| Formula | Case | Theory | Remark | Result |
|---|---|---|---|---|
| amorphous Ta$_2$O$_5$ with 4.7×10¹⁴ OH/cm² | reaction MoCl5 → MoCl4* + Cl* at a full inhibitor layer of butanethiol (bound by BuSH + OH* → C4H9S* + H2O; 3.1 per nm²), less one molecule per cell,, 1.27 nm² cell | rev-vdW-DF2//r2SCAN+rVV10 | not checked against measurements; in the adsorbed product the ligand only bridges to the surface; one patch of a glass that a learned potential made; other bonds change too; the inhibitors move aside, over an unknown barrier; the slab has a lower form | reaction energy before product desorption, relative to the separated reactants -1.15 eV |
| bare (0001) face of ruthenium | reaction [C6H5N]H* + Ru(acac)3 → [C6H5N]Ru(acac)2* + Hacac (Ru(acac)3 = tris(acetylacetonato)ruthenium) at a full inhibitor layer of aniline (bound by aniline → C6H6N* + ½ H2; 1.9 per nm²), 1.57 nm² cell | rev-vdW-DF2//r2SCAN+rVV10 | not checked against measurements | reaction energy before product desorption, relative to the separated reactants -0.56 eV; ΔE$_r$ for non-interacting reactants going to non-interacting products -0.68 eV |
| amorphous SiO$_2$ with 4.1×10¹⁴ OH/cm² | reaction [C2H3O2]* + Mo(MeCp)(CO)2(NO) → [C2H3O2]Mo(MeCp)(CO)(NO)* + CO (Mo(MeCp)(CO)2(NO) = dicarbonyl(methylcyclopentadienyl)(nitrosyl)molybdenum) at a full inhibitor layer of acetic acid (bound by AcOH + OH* → C2H3O2* + H2O; 3.4 per nm²), less one molecule per cell,, 1.45 nm² cell | rev-vdW-DF2//r2SCAN+rVV10 | not checked against measurements; one patch of a glass that a learned potential made; the slab has a lower form | reaction energy before product desorption, relative to the separated reactants 0.93 eV |
| amorphous HfO2 with 6.7 OH per nm² | reaction O-H* + HfCl4 → O-HfCl3* + HCl at a full inhibitor layer of 1,3-dimethylimidazol-2-ylidene (bound by IMe + H* → C5H9N2*; 0.8 per nm²), 1.19 nm² cell | HSE06-D3(BJ)//r2SCAN+rVV10 | not checked against measurements; one patch of a glass that a learned potential made | ΔE$_r$ for non-interacting reactants going to non-interacting products -1.56 eV |
| bare (111) face of copper | reaction HfCl4 → HfCl3* + Cl* at a full inhibitor layer of octylphosphonic acid (bound by OctPO3H2 → PC8H18O3* + ½ H2; 5.4 per nm²), less one molecule per cell,, 1.48 nm² cell | r2SCAN+rVV10 | not checked against measurements; the inhibitors move aside, over an unknown barrier; the reference layer relaxed to a lower form | reaction energy before product desorption, relative to the separated reactants -0.94 eV |
| wz-CoO(0001) with 5.7 bridging OH nm⁻², as a model of the native oxide on cobalt | reaction Mo(cht)(CO)3 → C10H7MoO3* + H* (by C-H scission, and then H2O leaves to the gas, taking the surface's OH with it; Mo(cht)(CO)3 = tricarbonyl(cycloheptatriene)molybdenum), 1.40 nm² cell | r2SCAN+rVV10 | not checked against measurements | reaction energy before product desorption, relative to the separated reactants -0.51 eV; ΔE$_r$ for non-interacting reactants going to non-interacting products 0.45 eV; gaseous product desorption energy 0.95 eV |
| (2×1) oxygen-covered W(110) surface (½ ML in threefold sites) | reaction Ru(tmm)(CO)3 → Ru(tmm)(CO)2* + CO* (Ru(tmm)(CO)3 = tricarbonyl(trimethylenemethane)ruthenium), 1.13 nm² cell | rev-vdW-DF2//r2SCAN+rVV10 | not checked against measurements | reaction energy before product desorption, relative to the separated reactants -1.03 eV |
| Ge(100)-(2×1):H with one H per dimer atom | reaction Ge-H* + HfCl4 → Ge-HfCl3* + HCl, 1.28 nm² cell | r2SCAN+rVV10 | not checked against measurements | reaction energy before product desorption, relative to the separated reactants 0.72 eV; ΔE$_r$ for non-interacting reactants going to non-interacting products 1.15 eV; gaseous product desorption energy 0.43 eV |
| TiN(111), with a full layer of NH in the places of the next N | reaction N-H* + Hf(NEtMe)4 → N-Hf(NEtMe)3* + HNEtMe (Hf(NEtMe)4 = tetrakis(ethylmethylamido)hafnium), 1.47 nm² cell | rev-vdW-DF2//r2SCAN+rVV10 | not checked against measurements | ΔE$_r$ for non-interacting reactants going to non-interacting products -1.30 eV |
| Al$_2$O$_3$ (amorphous, 7.2 surface F per nm²) | reaction Hf(OtBu)4 → Hf(OtBu)3* + OtBu* (Hf(OtBu)4 = tetrakis(tert-butoxo)hafnium), 2.22 nm² cell | r2SCAN+rVV10 | not checked against measurements; one patch of a glass that a learned potential made; the slab has a lower form | reaction energy before product desorption, relative to the separated reactants -4.00 eV |
| distorted cubic TaN(100), bare | reaction pyridine → C5H4N* + H* (by C-H scission, on the surface's metal atoms), 1.54 nm² cell | rev-vdW-DF2//r2SCAN+rVV10 | not checked against measurements; a structure isn't fully relaxed; its electronic state is in doubt; the ideal slab's distortion is peculiar to this cell | ΔE$_r$ for forming the adsorbed products from the non-interacting reactants, with the surface annealed -2.33 eV |
| a-Si$_3$N$_4$ slab terminated by NH$_2$ (4.3 nm⁻²) and NH (4.3 nm⁻²) | reaction N-H* + Ru(EtCp)2 → N-Ru(EtCp)* + EtCpH (Ru(EtCp)2 = bis(ethylcyclopentadienyl)ruthenium) at a full inhibitor layer of phenol (bound by phenol → C6H5O* + H*; 1.7 per nm²), less one molecule per cell,, 1.16 nm² cell | ωB97M-V//r2SCAN+rVV10 | not checked against measurements; its edge-sharing tetrahedra may be unusually reactive; one patch of a glass that a learned potential made; the slab has a lower form | reaction energy before product desorption, relative to the separated reactants 0.92 eV; ΔE$_r$ for non-interacting reactants going to non-interacting products 2.16 eV |
| a-MoO$_3$ with 4.1 OH/nm² (Mo native oxide model) | reaction O-H* + Ru(EtCp)2 → O-Ru(EtCp)* + EtCpH (Ru(EtCp)2 = bis(ethylcyclopentadienyl)ruthenium) at a full inhibitor layer of butanethiol (bound by BuSH + OH* → C4H9S* + H2O; 4.1 per nm²), less one molecule per cell,, 1.46 nm² cell | r2SCAN+rVV10 | not checked against measurements; one patch of a glass that a learned potential made; other bonds change too | ΔE$_r$ for non-interacting reactants going to non-interacting products 0.13 eV |